Simulation summary

At the HSE06 level, Os8Al4Ge3Si6 (Cc) shows a calculated Eg (direct) of 1.26 eV.

According to HSE06, (NO)(SO3F) (P1) has a calculated E_gap of 3.39 eV.

According to r²SCAN, tetragonal ScAl3 (I4/mmm, no. 139) has an electrical resistivity of a square nanowire 8 nm wide at room temperature (r2SCAN, with any SOC correction) of 27.0 μΩ-cm, a Drude relaxation time at room temperature (r2SCAN, with any spin-orbit correction) of 15.0 fs, an electrical resistivity due to phonon scattering at 77 K in the Ziman approximation, using r2SCAN with any correction for spin-orbit interaction of 1.18 μΩ-cm, a plasma frequency ωp (r²SCAN, with any spin-orbit correction) of 4.99 eV, a r2SCAN phonon-limited temperature coefficient of resistivity α at room temperature with any correction for spin-orbit coupling of 0.399 % per K and a maximum-to-minimum directional resistivity ratio from r2SCAN with any spin-orbit coupling correction of 1.17.

According to HSE06, triclinic CoOs2P6 (P-1, no. 2) has a calculated Eg (direct) of 1.45 eV.

At the Boltzmann equation in r2SCAN level, rhombohedral YOF (temperature: 300) shows a lattice thermal conductivity (κxx + κyy + κzz)/3 at room temperature in r2SCAN of 7.6 W m⁻¹ K⁻¹, a smallest eigenvalue of the κL tensor at room temperature (r2SCAN-BTE) of 5.84 W m⁻¹ K⁻¹, a highest-to-lowest directional ratio of lattice thermal conductivity κl at room temperature obtained by solving the BTE with r2SCAN force constants of 1.44, a mean relative phonon linewidth at room temperature (BTE, r2SCAN) of 2.60 % and a proportion of κL due to wave-like phonon tunnelling at room temperature (Boltzmann equation, r2SCAN) of 5.00 %.

According to isotropic Eliashberg theory in r2SCAN, cubic Ni2GaGe (Fm-3m, no. 225) (spin-orbit: if heavy) has a superconducting critical temperature Tc from the isotropic Eliashberg equations of 4.2 K.

At the r²SCAN level, tetragonal FePd4(1 2 1) (I4/m, no. 87) shows a work function Φ of 4.91 eV.

At the r²SCAN level, tetragonal Pa2Ir2Sn (P4/mbm, no. 127) shows a magnetic moment per atom of 0.00 μB per atom.

At the r2SCAN+rVV10 level, monoclinic FeSeS (P21/c, no. 14) shows a modulus of rigidity of 119 GPa and an elastic modulus of 280 GPa.

At the r2SCAN+rVV10 level, Mg4Te3S (Pmm2) shows a maximum directional lattice thermal conductivity at room temperature from the Boltzmann transport equation with r2SCAN of 9.53 W m⁻¹ K⁻¹.

According to r²SCAN, 2H-CuAlO2 (P63/mmc) (temperature: 300) has a maximum directional lattice thermal conductivity at room temperature from the Boltzmann transport equation with r2SCAN of 79.32 W m⁻¹ K⁻¹, an isotropic average of the lattice thermal conductivity tensor at room temperature without isotopic disorder (phonon Boltzmann equation, r2SCAN meta-GGA) of 64.68 W m⁻¹ K⁻¹, a four-phonon contribution to the total scattering rate of heat-carrying phonons at room temperature (BTE, r2SCAN) of 7.3 %, a Λ50 at room temperature (phonon BTE, r2SCAN) of 75.5 nm, an a-axis lattice thermal conductivity at room temperature (r2SCAN, phonon BTE) of 55.82 W m⁻¹ K⁻¹ and a κph(300 K) parallel to b from the Peierls–Boltzmann equation at the r²SCAN level of 55.82 W m⁻¹ K⁻¹. In the lab, CuAlO2 (delafossite, R-3m) shows a thermal conductivity of 3.5 W/(m K) (298 K, bulk material).

At the r²SCAN level, MnBeB3 (P21/m) shows a signed distance to the hull of all other phases (positive above) of 122 meV atom⁻¹ and a density of states at the Fermi level of 0.11 per eV per atom.